MgAc<sub>2</sub>N<sub>2</sub>I<sub>2</sub> (I4/mmm) was studied in r2SCAN+rVV10 shifted to the HSE06 gap, where its refractive index n (λ → ∞) equals 2.34, its ε<sub>inf</sub> equals 5.50, its refractive index n (λ = 589 nm) equals 2.46, its double refraction at long wavelengths equals 0.079, its birefringence at 589 nm equals 0.093 and its E<sub>onset</sub> (direct absorption, α = 1/μm) equals 2.73 eV.
LiNbO3-type ZnSnO3 (R3c) was studied in r2SCAN shifted to the HSE06 gap, where its refractive index n (λ → ∞) equals 1.97, its ε<sub>inf</sub> equals 3.90, its refractive index n (λ = 589 nm) equals 2.02, its double refraction at long wavelengths equals 0.034, its birefringence at 589 nm equals 0.034 and its V-number equals 29.